compound	system	method	remark	ΔE_rxn of the conversion [eV]
clean (010) facet of β-Ga2O3	reaction Ga* + NbF5(g) → [1 Nb in Ga's place, with 2 F adsorbed]* + GaF3(g) at a top Ga atom (originally bonded to 3 O), 1.37 nm² surface cell	HSE06-D3(BJ)//r2SCAN+rVV10	not checked against measurements; the surface is metastable, as it has a lower form	-2.10
uncovered amorphous HfO2 surface	reaction Hf* + WCl6(g) → [1 W in Hf's place, with 2 Cl adsorbed]* + HfCl4(g) at a top Hf atom (originally bonded to 5 O), 1.19 nm² surface cell	rev-vdW-DF2//r2SCAN+rVV10	not checked against measurements; one patch of a glass that a learned potential made	-2.99
pristine hexagonal La2O3(0001)	reaction La* + WF6(g) → [1 W in La's place, with 3 F adsorbed]* + LaF3(g) at a top La atom (originally bonded to 6 O), 1.20 nm² surface cell	rev-vdW-DF2//r2SCAN+rVV10	not checked against measurements	-3.56
clean Cr2O3(01-12) surface	reaction Cr* + AlCl3(g) → [1 Al in Cr's place]* + CrCl3(g) at a top Cr atom (originally bonded to 5 O), 1.32 nm² surface cell	ωB97M-V//r2SCAN+rVV10	not checked against measurements	0.29
clean MgO(100) surface	reaction Mg* + NbCl5(g) → [1 Nb in Mg's place, with 3 Cl adsorbed]* + MgCl2(g) at a top Mg atom (originally bonded to 5 O), 1.41 nm² surface cell	rev-vdW-DF2//r2SCAN+rVV10	not checked against measurements	-1.20
clean In2O3(111) surface of the bixbyite phase	reaction In* + TaCl5(g) → [1 Ta in In's place, with 2 Cl adsorbed]* + InCl3(g) at a top In atom (originally bonded to 5 O), 1.78 nm² surface cell	rev-vdW-DF2//r2SCAN+rVV10	not checked against measurements	-3.65
clean (-111) facet of m-ZrO2	reaction Zr* + SiBr4(g) → [1 Si in Zr's place]* + ZrBr4(g) at a top Zr atom (originally bonded to 6 O), 1.33 nm² surface cell	r2SCAN+rVV10	not checked against measurements	0.65
bare amorphous Al2O3	reaction Al* + WCl6(g) → [1 W in Al's place, with 3 Cl adsorbed]* + AlCl3(g) at a top Al atom (originally bonded to 3 O), 1.11 nm² cell	HSE06-D3(BJ)//r2SCAN+rVV10	not checked against measurements; one patch of a glass that a learned potential made	-2.93
clean CoO(100) surface	reaction Co* + NbF5(g) → [1 Nb in Co's place, with 3 F adsorbed]* + CoF2(g) at a top Co atom (originally bonded to 5 O), 1.42 nm² surface cell	RPBE//r2SCAN+rVV10	not checked against measurements; its electronic state is in doubt	0.74
clean NiO(100) surface	reaction Ni* + SiF4(g) → [1 Si in Ni's place, with 2 F adsorbed]* + NiF2(g) at a top Ni atom (originally bonded to 5 O), 1.38 nm² surface cell	rev-vdW-DF2//r2SCAN+rVV10	not checked against measurements	2.67
bare CuO(111)	reaction Cu* + TiCl4(g) → [1 Ti in Cu's place, with 2 Cl adsorbed]* + CuCl2(g) at a top Cu atom (originally bonded to 3 O), 1.39 nm² cell	RPBE//r2SCAN+rVV10	not checked against measurements; another spin state is close in energy; its electronic state is in doubt; r2SCAN+rVV10 distorts this crystal's cell	-0.21
bare rutile TiO2(110)	reaction Ti* + 2 BBr3(g) → [2 B in Ti's place, with 2 Br adsorbed]* + TiBr4(g) at a top Ti atom (originally bonded to 5 O), 1.15 nm² cell	RPBE//r2SCAN+rVV10	not checked against measurements; sensitive to the slab's thickness	-2.45
clean Sc2O3(111) surface of the bixbyite phase	reaction Sc* + Al(CH3)3(g) → [1 Al in Sc's place]* + Sc(CH3)3(g) at a top Sc atom (originally bonded to 5 O), 1.67 nm² surface cell	r2SCAN+rVV10	not checked against measurements	3.04
bare MnO(100)	reaction Mn* + Zn(CH3)2(g) → [1 Zn in Mn's place]* + Mn(CH3)2(g) at a top Mn atom (originally bonded to 5 O), 1.35 nm² cell	rev-vdW-DF2//r2SCAN+rVV10	not checked against measurements	2.32
clean α-Fe2O3(01-12) surface	reaction Fe* + TiCl4(g) → [1 Ti in Fe's place, with 1 Cl adsorbed]* + FeCl3(g) at a top Fe atom (originally bonded to 5 O), 1.35 nm² surface cell	rev-vdW-DF2//r2SCAN+rVV10	not checked against measurements	-0.49
amorphous SiO2 (1.4 free OH per nm²)	reaction Si* + TaCl5(g) → [1 Ta in Si's place, with 1 Cl adsorbed]* + SiCl4(g) at a top Si atom (originally bonded to 4 O), 1.45 nm² surface cell	ωB97M-V//r2SCAN+rVV10	not checked against measurements; one patch of a glass that a learned potential made; the site is in a strained three-membered ring; the surface is metastable, as it has a lower form	-0.35
bare wurtzite ZnO(10-10)	reaction Zn* + WF6(g) → [1 W in Zn's place, with 4 F adsorbed]* + ZnF2(g) at a top Zn atom (originally bonded to 3 O), 1.34 nm² cell	RPBE//r2SCAN+rVV10	not checked against measurements	-0.30
clean Y2O3(111) surface of the bixbyite phase	reaction Y* + BF3(g) → [1 B in Y's place]* + YF3(g) at a top Y atom (originally bonded to 5 O), 1.94 nm² surface cell	r2SCAN+rVV10	not checked against measurements	2.57
clean Cu2O(111) surface	reaction Cu* + BF3(g) → [1 B in Cu's place, with 2 F adsorbed]* + CuF(g) at a top Cu atom (originally bonded to 1 O), 1.24 nm² surface cell	RPBE//r2SCAN+rVV10	not checked against measurements; a state may be metastable; another spin state is close in energy; its electronic state is in doubt; the new atom lies far from the old one's site	1.95
clean CaO(100) surface	reaction Ca* + Al(CH3)3(g) → [1 Al in Ca's place, with 1 CH3 adsorbed]* + Ca(CH3)2(g) at a top Ca atom (originally bonded to 5 O), 1.37 nm² surface cell	ωB97M-V//r2SCAN+rVV10	not checked against measurements	2.70